Simulation summary

Within PET-OMat-S (machine-learned potential), LuBa$_2$Cu$_3$O$_6$ (P4/mmm, #123) (+1.6% uniaxial strain along [001]) is found to have a strain energy of 1.118 meV atom⁻¹ and an applied uniaxial stress (σ > 0 for tension) of 1.504 GPa.
NdYCr$_6$ (R3m, #160) was studied in DFT-PBE, where its ΔH$_f$ equals 0.39 eV/atom.
Within vdW-DF-C09, CdCl2-type manganese(II) chloride (remark: not the ground state; without LO-TO splitting) is found to have an ω$_{max}$(Γ) of 262 cm^-1. In the lab, MnCl2 (R-3m) shows a highest zone-centre phonon of 234.5 cm⁻¹ (298 K, A1g mode, Raman).
ScGe$_2$SbTe$_5$ (P3m1, #156) (+0.75% biaxial strain in the (0001) plane) was studied in HSE03, where its calculated band-gap energy equals 0.55 eV.
ZnSe (zinc selenide) (P6$_3$mc, #186) (on the lattice of ZnS) was studied in DFT-PBE, where its calculated band-gap energy equals 1.85 eV. In the lab, unstrained ZnSe (wurtzite, P63mc) shows a band gap of 2.83 eV.
Within DFT-PBEsol, Nb$_2$O$_5$ (niobium pentoxide) (Pmmn, #59) is found to have a volumetric mass density of 4.547 g cm⁻³, an average nearest-neighbor distance of 1.862 Å, a unit cell dimension a of 3.817 Å, a unit-cell edge length b of 12.90 Å, a c of 3.944 Å and an average nearest-neighbor distance at the 5-coordinate Nb site of 1.962 Å. In experiments on Nb2O5 (phase not stated), the density is 4.46 g/cm³.
Cs2ClBr (P4/mmm) (-1.5% biaxial strain in the (001) plane) was studied in DFT-PBEsol (remark: doubtful), where its conduction-band effective mass equals 0.41 m_0.
Within PBE0@PBE, In$_2$BP$_2$As (Imm2, #44) is found to have a calculated lowest direct band-gap energy E$_{dir}$ of 1.956 eV.
Na$_2$ZnSnO$_4$ (C222$_1$, #20) was studied in MACE-MPA-0+D3(BJ) (machine-learned potential) (remark: without LO-TO splitting), where its ω$_{max}$(Γ) equals 646 cm^-1.
Within PBE+D3(BJ), CuAsBr$_4$ (C2/m, #12) (at 0.5 GPa) is found to have a unit cell dimension a of 12.28 Å, a unit-cell edge length b of 3.749 Å, a c of 6.661 Å, a volumetric mass density of 5.009 g cm⁻³, an average nearest-neighbor distance of 2.633 Å and a distance from bromine to the closest atom in its first coordination shell of 2.597 Å.
Within DFT-PBEsol, ZnTiWO$_6$ (Cm, #8) (remark: doubtful: it includes the strain energy of another functional's geometry) is found to have a ΔH$_f$ of -2.27 eV/atom.
Ru$_2$PdNiSi$_4$ (Pm, #6) was studied in DFT-PBEsol, where its cell volume per atom equals 13.2 Å^3/atom.
Within PET-MAD-S 1.6 (machine-learned potential), cubic rubidium zinc fluoride is found to have a lowest optical-branch frequency at the BZ center (negative for an imaginary mode) of 124.6 cm^-1.
Within DFT (r2SCAN), ScAlO$_3$ (scandium aluminate) (Imma, #74) is found to have a volumetric mass density of 4.197 g cm⁻³, an average nearest-neighbor distance of 1.914 Å, a unit cell dimension a of 5.120 Å, a unit-cell edge length b of 7.393 Å, a c of 5.015 Å and an average nearest-neighbor distance at the 5-coordinate Sc site of 2.134 Å. Experimentally, ScAlO3 (perovskite, Pnma) has a density of 4.28 g/cm³.
Ba$_2$SnPbO$_6$ (P4/mmm, #123) (at 8 GPa) was studied in DFT (r2SCAN), where its volumetric change equals -5.074 %.
Within DFT (r2SCAN), AlNbO4 (P-4m2) is found to have a calculated lowest direct band-gap energy E$_{dir}$ of 2.605 eV.